Simulation summary

Formula	Symmetry	System	Method	Result
L12 TaRh$_3$	Pm$\bar{3}$m, No. 221	(211) surface plane	r2SCAN meta-GGA	workfunction 4.49 eV
orthorhombic Mg$_2$InSn$_3$	Cmmm, No. 65	(131) surface plane	r2SCAN meta-GGA	workfunction 3.92 eV
NbTeSe	R3m	-	r2SCAN meta-GGA	density 6.38 g/cm^3; ΔE vs. competing phases 11 meV atom⁻¹; energy of cohesion 4.51 eV atom⁻¹; DOS at the Fermi level 0.38 per eV per atom
Zn8Se7S	F-43m	-	G0W0@r²SCAN	onset of fast impact ionization (II) by conduction electrons in one-shot GW 8.03 eV; calculated G0W0 quasiparticle gap used in the ionisation rate calculation 2.66 eV; onset of fast hole impact ionization (II) in one-shot GW 12.6 eV; G0W0 quasiparticle lifetime of electrons 15 eV above the conduction band minimum 0.68 fs